DFT (r2SCAN) run on half-Heusler TiIrAs [#216] (remark: signs depend on the cell's orientation) finished: piezoelectric coefficient e14 = -0.41 C/m²
r2SCAN+U and HSE06 run on Ag2NiVS4 [#111] (remark: signs depend on the cell's orientation) finished: piezoelectric coefficient e14 = 0.04 C/m², piezoelectric coefficient e36 = 0.01 C/m²
DFT (r2SCAN) run on orthorhombic BWO [#29] (remark: signs depend on the cell's orientation) finished: piezoelectric coefficient e15 = -3.27 C/m², piezoelectric coefficient e24 = 0.23 C/m², piezoelectric coefficient e31 = -2.28 C/m², piezoelectric coefficient e32 = -0.99 C/m², piezoelectric coefficient e33 = -3.30 C/m²
r2SCAN and HSE06 run on CuMnGaS3 [#8] (remark: signs depend on the cell's orientation) finished: piezoelectric coefficient e31 = 0.04 C/m², piezoelectric coefficient e32 = -0.06 C/m², piezoelectric coefficient e33 = -0.16 C/m², piezoelectric coefficient e35 = -0.09 C/m²
r2SCAN+rVV10 and r2SCAN run on BaSrMgBi2 [#36] (remark: signs depend on the cell's orientation) finished: piezoelectric coefficient e15 = 0.07 C/m², piezoelectric coefficient e24 = 0.21 C/m², piezoelectric coefficient e31 = 0.03 C/m², piezoelectric coefficient e32 = 0.52 C/m², piezoelectric coefficient e33 = -0.71 C/m²
DFT (r2SCAN) run on AgHgAsS3 [Cc] (remark: signs depend on the cell's orientation) finished: piezoelectric coefficient e11 = 0.15 C/m², piezoelectric coefficient e12 = 0.07 C/m², piezoelectric coefficient e13 = 0.06 C/m², piezoelectric coefficient e15 = 0.14 C/m², piezoelectric coefficient e24 = 0.07 C/m², piezoelectric coefficient e26 = 0.06 C/m²
DFT (r2SCAN) run on ordered In0.75Ga0.25P [#215] (remark: signs depend on the cell's orientation) finished: piezoelectric coefficient e14 = -0.04 C/m²
DFT (r2SCAN) run on strontium trisulfide (SrS3) [#113] (remark: signs depend on the cell's orientation) finished: piezoelectric coefficient e14 = -0.38 C/m², piezoelectric coefficient e36 = -0.43 C/m²
DFT (r2SCAN) run on lanthanum disilicate (La2Si2O7) [#1] (remark: signs depend on the cell's orientation) finished: piezoelectric coefficient e31 = -0.07 C/m², piezoelectric coefficient e32 = 0.16 C/m², piezoelectric coefficient e33 = 0.42 C/m², piezoelectric coefficient e34 = 0.24 C/m², piezoelectric coefficient e35 = -0.08 C/m², piezoelectric coefficient e36 = 0.05 C/m²
r2SCAN+rVV10 and r2SCAN run on InSe3 [#1] (remark: signs depend on the cell's orientation) finished: piezoelectric coefficient e21 = -0.01 C/m², piezoelectric coefficient e22 = -0.19 C/m², piezoelectric coefficient e23 = 0.09 C/m², piezoelectric coefficient e24 = -0.08 C/m², piezoelectric coefficient e25 = -0.10 C/m², piezoelectric coefficient e26 = -0.13 C/m²
r2SCAN+rVV10 and r2SCAN run on YAlSe3 [#6] (remark: signs depend on the cell's orientation) finished: piezoelectric coefficient e31 = -0.07 C/m², piezoelectric coefficient e32 = 0.22 C/m², piezoelectric coefficient e33 = 0.16 C/m², piezoelectric coefficient e35 = 0.05 C/m²
DFT (r2SCAN) run on YCuSeS [#156] (remark: signs depend on the cell's orientation) finished: piezoelectric coefficient e15 = -0.21 C/m², piezoelectric coefficient e22 = 0.22 C/m², piezoelectric coefficient e31 = -0.09 C/m², piezoelectric coefficient e33 = -0.02 C/m²
r2SCAN and HSE06 run on V4O5(AsO4)2 [#1] (remark: signs depend on the cell's orientation) finished: piezoelectric coefficient e21 = 0.18 C/m², piezoelectric coefficient e22 = -0.15 C/m², piezoelectric coefficient e23 = -0.15 C/m², piezoelectric coefficient e24 = 0.12 C/m², piezoelectric coefficient e25 = -0.20 C/m², piezoelectric coefficient e26 = -0.03 C/m²
DFT (r2SCAN) run on PbB5O7F3 [#36] (remark: signs depend on the cell's orientation) finished: piezoelectric coefficient e15 = -0.09 C/m², piezoelectric coefficient e24 = -0.01 C/m², piezoelectric coefficient e31 = -0.13 C/m², piezoelectric coefficient e32 = 0.14 C/m², piezoelectric coefficient e33 = 0.45 C/m²
DFT (r2SCAN) run on LiMgAs [F-43m] (remark: signs depend on the cell's orientation) finished: piezoelectric coefficient e14 = -0.09 C/m²
r2SCAN+rVV10 and r2SCAN run on MgZnTe2 [P-4m2] (remark: signs depend on the cell's orientation) finished: piezoelectric coefficient e15 = -0.06 C/m², piezoelectric coefficient e31 = -0.04 C/m²